Computed values

When CaRhAs [P42/mmc] is calculated with SevenNet-l3i5 (machine-learned potential), the elastic stiffness c11 is 227.4 GPa, the elastic stiffness c12 is 13.48 GPa, the elastic stiffness c13 is 25.35 GPa, the elastic stiffness c33 is 32.56 GPa and the elastic stiffness c44 is -11.25 GPa.
We ran MGGAC on C2H8N6NiS2 [P21/c] (at 4 GPa) and found that its calculated energy gap is 2.05 eV.